Simulation summary

With DFT-r2SCAN, we obtain for tetragonal BaCuZnSn$_{2}$ [I-4m2] a permittivity at 633 nm (ε1) of 6.6 and a permittivity at 633 nm (ε2) of 17. With DFT-r2SCAN, we obtain for tetragonal Au$_{5}$ZnBi [P4/mmm] an interband ε2 (0.5 eV) of 157, an interband ε2 (0.75 eV) of 111, an interband ε2 (1 eV) of 62, an interband ε2 (1.25 eV) of 29, an interband ε2 (1.5 eV) of 19 and an interband ε2 (2 eV) of 12. Calculations on LaSiAs3 [Pbca] with DFT-r2SCAN yield a mean Bader charge (La) of 1.67 e, a mean Bader charge (Si) of 1.37 e and a mean Bader charge (As) of -1.01 e. Calculations on hexagonal Sc$_{4}$AuSnN$_{2}$ [P-6m2] with DFT-r2SCAN yield a plasma frequency of 3.36 eV, a rms Fermi velocity of 4.47 ×10⁵ m/s, a resistivity times mean free path of 21.0 ×10⁻¹⁶ Ω m², a lowest plasma frequency of 1.21 eV, a highest plasma frequency of 4.03 eV and a resistivity times mean free path along best axis of 14.9 ×10⁻¹⁶ Ω m². With DFT-r2SCAN, we obtain for orthorhombic Hf$_{3}$NbC$_{4}$ [Cmmm] a mean interband ε2 from 800 to 2500 nm of 7.2. With r2SCAN+rVV10 shifted to the HSE06 gap, we obtain for orthorhombic RbH$_{2}$I [Pmmn] an onset of direct absorption at 1 per μm of 5.74 eV, a calculated onset above band gap of 0.15 eV, an onset of direct absorption at 10 per μm of 5.99 eV, a direct absorption at 589 nm of 0.00 per μm and an efficiency of an ideal solar cell 0.5 μm thick by direct absorption of 0.0 %. With DFT-HSE06, we obtain for BaHg2F8 [I422] a sizes of the largest moments within atomic spheres (Hg) of 0.35 μB and a sizes of the largest moments within atomic spheres (F) of 0.17 μB. Calculations on MgPt6Al [P4/mmm] with DFT-r2SCAN yield a nearest neighbours (Pt–Al) of 2.73 Å, a nearest neighbours (Pt–Pt) of 2.73 Å and a nearest neighbours (Mg–Pt) of 2.77 Å. With DFT-r2SCAN, we obtain for Zr3NbRu4 [Pmmm] a shear modulus of 79.8 GPa, a Young's modulus of 212 GPa, a Poisson ratio of 0.33, a density of 9.48 g/cm³, a hydrostatic bulk modulus of 205 GPa and a universal anisotropy index of 0.15. Calculations on tetragonal Ca$_{4}$SiAs [P4/mmm] with DFT-r2SCAN yield a plasma frequency of 2.62 eV, a rms Fermi velocity of 4.25 ×10⁵ m/s, a resistivity times mean free path of 31.0 ×10⁻¹⁶ Ω m², a lowest plasma frequency of 2.54 eV, a highest plasma frequency of 2.78 eV and a resistivity times mean free path along best axis of 26.8 ×10⁻¹⁶ Ω m². Calculations on Ca2RhO4 [Cmmm] with DFT-r2SCAN yield an electrons per atom (filled shells, Rh 4d) of 7.0, a band centre from the Fermi level (filled shells, Rh 4d) of -3.23 eV, an electrons per atom (filled shells, O 2p) of 5.1 and a band centre from the Fermi level (filled shells, O 2p) of -3.13 eV. Calculations on elpasolite Cs$_{2}$NaTbCl$_{6}$ with r2SCAN+rVV10 yield an elastic constant (C11) of 51.4 GPa, an elastic constant (C12) of 11.2 GPa and an elastic constant (C44) of 11.2 GPa.